First-principles data

MACE-MPA-0 (machine-learned potential) predicts that tetragonal CrNi$_6$As (#123) has a lowest zone-centre optic mode frequency (negative when imaginary) of 108.3 1/cm.
DFT-PBEsol gives cubic AgW$_3$ (#225) (at the lattice parameters of FeW$_3$) a lowest zone-centre optic mode frequency (negative when imaginary) of 130.5 1/cm.
PET-OMat-S (machine-learned potential) gives tetragonal EuNiSn$_3$ (#107) a lowest zone-centre optic mode frequency (negative when imaginary) of 56.37 1/cm.
DFT-PBEsol predicts that Ti2RuC (P63/mmc) has a lowest zone-centre optic mode frequency (negative when imaginary) of 52.28 1/cm.
vdW-DF3-opt2 gives orthorhombic CO$_2$ (#60) (at 1.5 GPa) a lowest zone-centre optic mode frequency (negative when imaginary) of -34.02 1/cm.
DFT-PBEsol gives tetragonal AgCo$_2$SbTe$_4$ (#121) a lowest zone-centre optic mode frequency (negative when imaginary) of 36.44 1/cm.
DFT-HSE06 predicts that cubic ordered Ge$_{0.5}$Si$_{0.5}$O$_2$ (#216) has a lowest zone-centre optic mode frequency (negative when imaginary) of -120.0 1/cm.
DFT-PBEsol predicts that tetragonal La$_4$ZrN$_5$ (#87) has a lowest zone-centre optic mode frequency (negative when imaginary) of -208.9 1/cm.